We ran DFT-r2SCAN on cubic AlMo4S8 (F-43m, cubic) and found that its density is 4.73 g/cm3, its E_compound − E_competing phases is -27 meV atom⁻¹ and its cohesive energy is 4.81 eV per atom. We ran DFT-HSE06 on KLaTe4 (P4/nbm) and found that its calculated band-gap energy is 1.0 eV. When monoclinic SiH3Cl (P21/c, monoclinic) is calculated with r2SCAN+D4, the ΔHf is -0.4 eV per atom. When orthorhombic EuPdSn2 (Cmcm, orthorhombic) is calculated with DFT-r2SCAN, the G is 25 GPa and the elastic modulus is 66 GPa. When hexagonal Pd3Pt3In2Ge (P-62m, hexagonal) is calculated with DFT-r2SCAN, the ΔHf is -0.4 eV per atom. We ran r2SCAN+U on cubic Sr2MnVO6 (Fm-3m, cubic) and found that its net magnetic moment μ is 0.0 Bohr magnetons per atom. We ran DFT-HSE06 on La2GaAlO6 (R-3) and found that its calculated band-gap energy is 5.8 eV. We ran DFT-r2SCAN on cubic Cu3Si (Fm-3m, cubic) and found that its density is 7.77 g/cm3, its cohesive energy is 4.09 eV per atom and its electronic density of states at the Fermi level N(EF) is 0.214 per eV per atom. We ran r2SCAN+rVV10 on monoclinic LiDyTe2 (P2/m, monoclinic) and found that its cell volume per atom is 31 Å3/atom. When rhombohedral ordered Rb0.5Na0.5BF4 (R32, rhombohedral) is calculated with DFT-HSE06, the net magnetic moment μ is 0.0 Bohr magnetons per atom. When tetragonal CaMnOsGe2 (I-4m2, tetragonal) is calculated with DFT-r2SCAN, the density is 8.00 g/cm3, the E_compound − E_competing phases is 4 meV atom⁻¹, the cohesive energy is 4.66 eV per atom and the electronic density of states at the Fermi level N(EF) is 0.38 per eV per atom. When tetragonal Pt2ThO4 (I41/a, tetragonal) is calculated with r2SCAN+rVV10, the density is 12.63 g/cm3, the E_compound − E_competing phases is 114 meV atom⁻¹ and the cohesive energy is 6.30 eV per atom. When Pb2MnNbO6 (P1) is calculated with r2SCAN+U+rVV10, the cell volume per atom is 13 Å3/atom. We ran DFT-HSE06 on rhombohedral Mg2PCl (R-3m, rhombohedral) and found that its calculated smallest direct band-gap energy Eg,dir is 1.97 eV. We ran DFT-r2SCAN on Mg2NCl (R-3m) and found that its density is 2.79 g/cm3 and its cohesive energy is 3.72 eV per atom. We ran DFT-r2SCAN on trigonal BaMg4CdP4 (P-3m1, trigonal) and found that its density is 3.46 g/cm3 and its cohesive energy is 3.17 eV per atom. We ran DFT-r2SCAN on tetragonal NaRuSb (P4/nmm, tetragonal) (spin polarization neglected) and found that its ΔHf is -0.3 eV per atom. We ran DFT-r2SCAN on CuAlF5 (Pmma) and found that its maximum local moment m_max is 0.75 Bohr magnetons, its μ_0M_s is 0.00 T and its lowest energy among non-FM spin configurations, referenced to FM is -47 meV per magnetic atom. We ran DFT-r2SCAN on hexagonal BaCo2Ga3Al6 (P6/mmm, hexagonal) and found that its ΔHf is -0.4 eV per atom. We ran DFT-r2SCAN on hexagonal PaRh6As4 (P-6m2, hexagonal) and found that its net magnetic moment μ is 0.0 Bohr magnetons per atom. When hexagonal Y3Mn3ZnGa2 (P-62m, hexagonal) is calculated with DFT-r2SCAN, the net magnetic moment μ is 0.0 Bohr magnetons per atom. We ran r2SCAN+D4 on monoclinic S3Cl (C2/m, monoclinic) and found that its net magnetic moment μ is 0.0 Bohr magnetons per atom. We ran DFT-HSE06 on tetragonal K2CoH7 (P-42m, tetragonal) and found that its calculated band-gap energy is 3.4 eV. We ran DFT-r2SCAN on tetragonal LaRhAl4Si2 (P4/mmm, tetragonal) and found that its G is 57 GPa and its elastic modulus is 144 GPa. We ran r2SCAN+rVV10 on triclinic Na8Li25F33 (P-1, triclinic) and found that its cell volume per atom is 9 Å3/atom. When hexagonal Laves phase MgIr2 is calculated with DFT-PBE, the bulk modulus B0 is 199 GPa. We ran DFT-PBE on orthorhombic K2ZrSe3 (Cmc21, orthorhombic) and found that its calculated smallest direct band-gap energy Eg,dir is 1.50 eV. We ran r2SCAN+U on monoclinic Ni7Cr2O10 (C2/m, monoclinic) and found that its net magnetic moment μ is 0.0 Bohr magnetons per atom. When Na2Be(CO3)2 (C2/c) is calculated with r2SCAN+rVV10, the cell volume per atom is 11 Å3/atom. We ran DFT-HSE06 on hexagonal PbF2 (P-62m, hexagonal) and found that its calculated band-gap energy is 4.5 eV. Experimentally, PbF2 (phase not stated) has a band gap of 5.8 eV (300 K). When ZrO2 (P42/nmc) is calculated with diffusion Monte Carlo on cohesion (with LDA's fixed nodes, against r2SCAN+rVV10), the cohesive energy correction ΔE_coh from diffusion quantum Monte Carlo is -0.05 eV per atom. We ran DFT-r2SCAN on rhombohedral Tm3ScS6 (R3, rhombohedral) (remark: 4f moments left out) and found that its net magnetic moment μ is 0.0 Bohr magnetons per atom.